Within GGA-PBEsol, a (010) film of Mn2Ag2AlS6 (about 10 Å thick (on the ordered crystal's own axes), with Se for the outermost S) is found to have a net magnetic moment of 0.45 μB/atom.

In3GaAlAsSb4 (Pm, #6) was studied in r²SCAN, where its formation energy equals -0.25 eV/atom.

Within r²SCAN, the (010) surface of LaPdGaAl2 (Imm2) (8.7 Å film) is found to have a surface energy of 1.25 J/m2.

Within N12, CoPtCu (I4mm) is found to have a density of states within about 0.2 eV of the Fermi level of 0.975 states/eV per atom, a mean Fermi velocity of 3.165 10⁵ m/s, a spin polarisation near the Fermi level of -64.41 % and a largest spin moment on one atom of 1.633 μB.

Within r²SCAN, the (010) surface plane of WInO4 (Cmmm, #65) (3.5 Å film) is found to have a surface energy of 0.86 J/m2.

The (010) surface of BiIn3Se6 (P21/m) (6.2 Å film) was studied in r2SCAN+rVV10, where its electron affinity equals 4.75 eV.

Within DFT-LDA, La3BiIn4O12 (Pm) is found to have an energy of mixing from LaInO3 and BiInO3 in the Pnma structure of 1.623 meV/atom.

Within r²SCAN, ordered Hf1.75Ti0.25Sn (C2/m, #12) is found to have a density of states within about 0.4 eV of the Fermi level of 0.596 states/eV per atom and an energy of mixing from Ti2Sn and Hf2Sn in the P63/mmc structure of 19.8 meV/atom.

Within HSE, Sb substituting for Sc in thortveitite (Sc2Si2O7) (C2/m) (25% Sb) is found to have a calculated widest gap near the Fermi level of 4.421 eV and a calculated gap between filled and empty levels of 4.421 eV.

Within r2SCAN+SOC, Sn2Ge5 (P-1) is found to have a density of states within about 0.4 eV of the Fermi level of 0.057 states/eV per atom.

Substitutional Br on the Te site (Br_{Te}) in CuCo2Te4 (I4_1/amd, #141) (1 in 16) was studied in OFR2, where its density of states within about 0.4 eV of the Fermi level equals 0.410 states/eV per atom.

Substitutional Ge on the N site (Ge_{N}) in ThNAt (P4/nmm, #129) (1 in 8) was studied in rVV10, where its calculated widest gap near the Fermi level equals 1.042 eV and its calculated gap between filled and empty levels equals 0.000 eV.